Simulation summary

SCAN predicts that Hg on the Ga site in wolframite-type gallium orthotantalate (on 1 of 4 sublattice sites) has a total spin moment per cell of 1 μ_B and a largest atomic spin magnetic moment of 0.228 μ_B.
r²SCAN+D3(BJ) gives C on the N site (site 2 of 3) in triclinic Al2B4N5P [#1] (on 1 of 15 sublattice sites) a total spin moment per cell of 1 μ_B and a largest atomic spin magnetic moment of 0.135 μ_B.
PBEsol+SOC gives W substituting for Li in LiNbO2 [P63/mmc] (1 in 8) a total spin moment per cell of 0.966 μ_B, a largest atomic spin magnetic moment of 0.624 μ_B and a largest magnitude of the atomic orbital moment μL of 0.129 μ_B.
BEEF-vdW gives Se on the Al site in YAP (yttrium monoaluminate) (on 1 of 8 sublattice sites) a total spin moment per cell of 1 μ_B and a largest atomic spin magnetic moment of 0.443 μ_B.
GGA-PBEsol predicts that As on the O site (next to 4 Ba and 2 Sr) in tetragonal Ba4SrO5 [#87] (on 1 of 20 sublattice sites) has a total spin moment per cell of 0.995 μ_B and a largest atomic spin magnetic moment of 0.306 μ_B.
SOGGA gives neutral Nb on the Ca site in monoclinic Ca2CrNbO6 [#14] (40-site supercell) (remark: not the ground state; doubtful: the moment doesn't fit the electron count, so bands are partly filled on this k-mesh) a total spin moment per cell of 12.83 μ_B and a largest atomic spin magnetic moment of 2.698 μ_B.
GGA-PBEsol predicts that Fe on the Sn site in stannite Cu2HgSnSe4 (on 1 of 4 sublattice sites) (remark: doubtful: the moment doesn't fit the electron count, so bands are partly filled on this k-mesh) has a total spin moment per cell of 3.703 μ_B and a largest atomic spin magnetic moment of 3.053 μ_B.
r²SCAN predicts that vanadium on the Mo site in powellite (calcium molybdenum oxide) (on 1 of 8 sublattice sites) has a total spin moment per cell of 1 μ_B and a largest atomic spin magnetic moment of 0.206 μ_B.